We ran r2SCAN+rVV10 on P-1 HfZrO4(110) grown on Fm-3m Au(100) (remark: this method missed its lab check) and found that its out-of-plane optical permittivity ε_∞,⊥ of the film is 4.83.
We ran r2SCAN meta-GGA on Mo on AlN(10-10) and found that its interfacial energy is 2.83 J m⁻².
When a WSe2/antimonene heterobilayer is calculated with r2SCAN+rVV10 with HSE06 band edges (remark: this method failed a lab check: barrier for holes), the valence band step from WSe2 to antimonene is 0.345 eV.
When Zr5Pb3 on SiGe(110) is calculated with r2SCAN with HSE06 band edges (remark: this method failed its lab check), the n-type SBH is 0.80 eV and the p-type SBH is 0.23 eV.
When ScAg4 on GaN(0001) is calculated with r2SCAN meta-GGA, the interfacial energy is 1.41 J m⁻².
When Ni2B on In2AsP(001) is calculated with r2SCAN with HSE06 band edges (remark: this method failed its lab check), the n-type SBH is 0.11 eV and the p-type SBH is 0.64 eV.
We ran r2SCAN+rVV10 on F-43m InP(100)/P-4m2 InGaAs2(001) [zincblende (100)], lattice match 4 (remark: not checked against measurements) and found that its valence band step from InGaAs2 to InP is -0.44 eV and its conduction band step from InGaAs2 to InP is 0.38 eV.
When PdTe on Ge(111) is calculated with r2SCAN with HSE06 band edges (remark: this method failed its lab check), the n-type SBH is 0.71 eV and the p-type SBH is -0.06 eV.